{"compound": "gallium nitride (GaN)", "system": "complex formed by substitutional Al on the Ga site and substitutional B on the Ga site, charge +1, spin 1/2, about Cs symmetry, nucleus: Ga with 4 N at 1.93 to 2.05 Å, 5.21 Å from the atom with the most spin", "method": "HSE06", "CQ(⁶⁹Ga) [MHz]": 24.7, "EFG asymmetry parameter η": 0.04, "local spin population from Voronoi analysis [electrons]": 0.001, "p-orbital spin population in the atom's PAW sphere [electrons]": 0.001, "d-orbital spin population in the atom's PAW sphere [electrons]": 0.001}